DFT results

Q: What does r2SCAN give for Al$_{2}$In$_{2}$Sr$_{3}$ in C2/m, no. 12?
A: The In-site V$_{zz}$ is -14.7 ×10²¹ V/m², the η$_{Q}$(In) is 0.75, the absolute value of eQV_zz/h at the indium nucleus is 275 MHz, the highest NQR transition frequency for In is 43.6 MHz, the Al-site V$_{zz}$ is 1.79 ×10²¹ V/m² and the η$_{Q}$(Al) is 0.54.

Q: What does r2SCAN give for In$_{2}$Cu$_{2}$Pd$_{2}$TiHf in P-4m2, no. 115?
A: The Cu-site V$_{zz}$ is -0.23 ×10²¹ V/m², the η$_{Q}$(Cu) is 0.28, the absolute value of eQV_zz/h at the copper nucleus is 1.24 MHz and the highest NQR transition frequency for Cu is 0.630 MHz.